- Mo(110) at a terrace loading of 0.9 Br/nm², etch step *MoBr2 + *Br → MoBr3(g) (the Mo is an adatom, and takes Br from the terrace), surface unit cell of 1.12 nm²: rev-vdW-DF2//r2SCAN+rVV10 (remark: not checked against measurements; other bonds change too) reaction energy to the adsorbed products, before desorption 0.55 eV
- clean Ru(0001), reaction HfCl4 → HfCl3* + Cl* at a full inhibitor layer of isopropanol (bound by iPrOH → C3H7O* + ½ H2; 3.8 per nm²), 1.57 nm² surface unit cell: r2SCAN+rVV10 (remark: not checked against measurements; the inhibitors move aside, over an unknown barrier) E(adsorbed products) − E(separated reactants) -2.05 eV
- amorphous SiO2 with a surface OH concentration of 4.1 per nm², reaction O-SiH2(NEt2)* → O-SiH2(NHEt)* + CH2=CH2 (alkene elimination; following O-H* + SiH2(NEt2)2 → O-SiH2(NEt2)* + HNEt2; the grafted Si is bonded to one O of the surface), surface cell area 1.45 nm²: HSE06-D3(BJ)//r2SCAN+rVV10 (remark: not checked against measurements; one patch of a glass that a learned potential made) energy change of reaction, final state = separated products 1.10 eV, reaction energy to the separated products at the best site found 0.99 eV, reaction energy to the adsorbed products, before desorption 0.94 eV, desorption energy of the gaseous product 0.16 eV